First-principles data

BeCd2ZnTe4 (space group R3m) by PBEsol => lowest optical phonon at the zone centre (negative if imaginary) 26.60 cm⁻¹
Zr5Ru3 (space group P4/mmm), -2.25% uniaxial strain along [110] by CHGNet 0.3.0 (machine-learned potential) => lowest optical phonon at the zone centre (negative if imaginary) 28.15 cm⁻¹
FeHfInIr (space group F-43m), (110) plane strained biaxially by +2.4%, remaining dimensions unchanged by PET-MAD-S 1.6 (machine-learned potential) => lowest optical phonon at the zone centre (negative if imaginary) 143.4 cm⁻¹
BiGeIn (space group Cm) by PBEsol => lowest optical phonon at the zone centre (negative if imaginary) 32.17 cm⁻¹
GaRhRuTa (space group F-43m), in the unit cell of ZrRuRhGa by HISS => lowest optical phonon at the zone centre (negative if imaginary) 121.4 cm⁻¹
YAlN2 (space group P3m1), -1.5% biaxial strain in the (10-10) plane by PBEsol => lowest optical phonon at the zone centre (negative if imaginary) 171.6 cm⁻¹, mean lattice thermal conductivity at 300 K 22.09 W/(m K), lattice thermal conductivity across the c axis at 300 K 23.73 W/(m K), lattice thermal conductivity along the c axis at 300 K 18.80 W/(m K), mean lattice thermal conductivity at 300 K with a single isotope of each element 22.10 W/(m K)
naquite (iron monosilicide), (001) plane strained biaxially by +3%, remaining dimensions unchanged by r2SCAN => lowest optical phonon at the zone centre (negative if imaginary) 210.8 cm⁻¹
La2HfO5 (space group Cmcm) by r2SCAN => lowest optical phonon at the zone centre (negative if imaginary) 53.27 cm⁻¹, mean lattice thermal conductivity at 300 K 5.381 W/(m K), mean lattice thermal conductivity at 300 K with a single isotope of each element 5.386 W/(m K)
hcp Al (space group P63/mmc), -0.8% uniaxial strain along [0001] by r2SCAN => lowest optical phonon at the zone centre (negative if imaginary) 167.5 cm⁻¹
Al3NbRh2 (space group P4/mmm), (001) plane strained biaxially by -1% by r2SCAN => lowest optical phonon at the zone centre (negative if imaginary) 118.0 cm⁻¹
HgO2Zn (space group C2/c), (001) plane strained biaxially by -4.5% by PBEsol => lowest optical phonon at the zone centre (negative if imaginary) 42.44 cm⁻¹
Ba2H3I (space group P-3m1) by LDA => lowest optical phonon at the zone centre (negative if imaginary) 72.62 cm⁻¹, mean electronic relative permittivity 5.078, long-wavelength refractive index (mean over directions) 2.253, birefringence (extraordinary less ordinary index) -0.092
eta-AuSn4 (space group Ccce), (010) plane strained biaxially by -1.6% by PBEsol => lowest optical phonon at the zone centre (negative if imaginary) 34.23 cm⁻¹
GaO6ScW (space group P-31c), in the unit cell of ScInWO6 by r2SCAN => lowest optical phonon at the zone centre (negative if imaginary) -99.75 cm⁻¹
FeIr2Rh (space group I-4m2), at p = 2 GPa by PET-OMat-S (machine-learned potential) => lowest optical phonon at the zone centre (negative if imaginary) 137.7 cm⁻¹
CSnTi3 (space group Pm-3m) by r2SCAN => lowest optical phonon at the zone centre (negative if imaginary) 168.8 cm⁻¹